Computed values

Formula; Space group; Case; Theory; Result
Au2AgIn; C2/m; -; DFT (LDA); "DOS within ~0.2 eV of EF 0.314 states/eV per atom; ⟨vF⟩ 11.20 10⁵ m/s"
Y2S; P4/nmm; in the Sc2S lattice; LAK; DOS within ~0.2 eV of EF 0.426 states/eV per atom
TiMoS3Te; P3m1; -; revTPSS; "DOS within ~0.2 eV of EF 0.428 states/eV per atom; largest atomic spin magnetic moment 0.047 μB"
TaFePtPd; I-4m2; -; rVV10+SOC; "DOS within ~0.2 eV of EF 1.069 states/eV per atom; largest atomic spin magnetic moment 2.029 μB; largest single-atom μ_orb (magnitude) 0.081 μB"
Mg3TaPd4; P4/mmm; -; DFT (r2SCAN); DOS within ~0.2 eV of EF 0.425 states/eV per atom
Mo3W; Pm-3n; -; HSEsol+SOC; DOS within ~0.2 eV of EF 0.454 states/eV per atom
ordered Sn0.25Si0.75; Pmn2_1; in the GeSi3 lattice; DFT (LDA); DOS within ~0.2 eV of EF 0.038 states/eV per atom
MgPtGa3; I4mm; -; DFT (PBEsol); "DOS within ~0.2 eV of EF 0.334 states/eV per atom; intraband plasma frequency ωp (isotropic average) 6.329 eV; ab-plane unscreened plasma frequency 7.029 eV; c-axis Drude plasma frequency 4.622 eV; product of resistivity and electron mean free path, averaged over directions 11.54 10⁻¹⁶ Ω m²; bulk resistivity × MFP, basal plane 9.588 10⁻¹⁶ Ω m²"
RhIn2; Fm-3m; -; PBEsol+SOC; "DOS within ~0.2 eV of EF 0.528 states/eV per atom; ⟨vF⟩ 8.179 10⁵ m/s"
V2Cu; Fmmm; in the V2Pd lattice; DFT (LDA); "DOS within ~0.2 eV of EF 1.011 states/eV per atom; ⟨vF⟩ 2.909 10⁵ m/s"
TiV2Ga3; Cmmm; under uniaxial strain of +1.2% in the [010] direction; hybrid DFT (HSE06); "DOS within ~0.2 eV of EF 0.308 states/eV per atom; elastic strain energy 0.745 meV atom⁻¹; uniaxial stress σ (positive in tension) 1.469 GPa"
rock-salt ZrC; Fm-3m; (110) biaxial strain, ε = -3%; LDA+SOC; DOS within ~0.2 eV of EF 0.147 states/eV per atom
MnFeNiGa; F-43m; 2.5 GPa; WC; "DOS within ~0.2 eV of EF 0.619 states/eV per atom; ⟨vF⟩ 1.631 10⁵ m/s; spin polarisation of the electronic states near the Fermi level 84.57 %; largest atomic spin magnetic moment 2.681 μB"
HfPd5; Cmmm; in the TiPd5 lattice; hybrid DFT (HSE06); DOS within ~0.2 eV of EF 0.197 states/eV per atom
Mn2FeCo; Pmm2; 4 GPa; DFT (r2SCAN); "DOS within ~0.2 eV of EF 1.052 states/eV per atom; ⟨vF⟩ 2.937 10⁵ m/s"
SrMg2Pd; R3m; -; DFT (r2SCAN); "DOS within ~0.2 eV of EF 0.570 states/eV per atom; ⟨vF⟩ 6.130 10⁵ m/s; intraband plasma frequency ωp (isotropic average) 5.232 eV; ab-plane unscreened plasma frequency 5.713 eV; c-axis Drude plasma frequency 4.103 eV; product of resistivity and electron mean free path, averaged over directions 13.36 10⁻¹⁶ Ω m²"